Computed values

Q: What does harmonic transition-state theory on RPBE//rev-vdW-DF2 give for surface decomposition of CH₃CH₂CH₃* to CH₃CH₂CH₂* + H* on the Si termination of tetragonal-phase MoSi₂(112) (remark: the reactant is unbound in this method, so this means little)?
A: The 200 °C forward rate constant, log10(k/s⁻¹) is -4.1, the 300 °C forward rate constant, log10(k/s⁻¹) is -1.4 and the 400 °C forward rate constant, log10(k/s⁻¹) is 0.6.

Task: estimate the harmonic transition-state theory on rev-vdW-DF2 result for the elementary step *SiOC(CF₃)(CHC(CF₃)(O)) → *hfac + *Si over Rh(211) (hfac: hexafluoroacetylacetonate) (remark: this method missed its lab check on barriers; the barrier may be too low, as DFT didn't follow the whole path).
Answer: 200 °C forward rate constant, log10(k/s⁻¹) 0.7, 300 °C forward rate constant, log10(k/s⁻¹) 2.8, 400 °C forward rate constant, log10(k/s⁻¹) 4.2 and log10(k_rev/s⁻¹) at 300 °C, per site at unit coverages 5.3

Q: What does harmonic transition-state theory on r²SCAN+rVV10//rev-vdW-DF2 give for HCOOH* → COOH* + H* on Mo(110) precovered with 5.3 Br/nm² (supercell area of 1.12 nm²) (remark: the same calculation in rev-vdW-DF2 missed its lab check on clean surfaces' barriers; the layer rearranges into a higher form than its reference, and a lower one may exist; the barrier may be too high, as the path starts above the reactants' lowest state)?
A: The 200 °C forward rate constant, log10(k/s⁻¹) is 9.8, the 300 °C forward rate constant, log10(k/s⁻¹) is 10.5, the 400 °C forward rate constant, log10(k/s⁻¹) is 11.0 and the log10(k_rev/s⁻¹) at 300 °C, per site at unit coverages is 3.0.

Task: estimate the harmonic transition-state theory on optB88-vdW//rev-vdW-DF2 result for the elementary step *SiH₂OC(CH₃)(CHC(CH₃)(O)) → *acac + *SiH₂ over Si-terminated RhSi(011) (MnP-type cell with b < a < c) (acac: acetylacetonate) (remark: the same calculation in rev-vdW-DF2 missed its lab check on barriers).
Answer: 200 °C forward rate constant, log10(k/s⁻¹) 3.1, 300 °C forward rate constant, log10(k/s⁻¹) 5.2, 400 °C forward rate constant, log10(k/s⁻¹) 6.7 and log10(k_rev/s⁻¹) at 300 °C, per site at unit coverages 11.9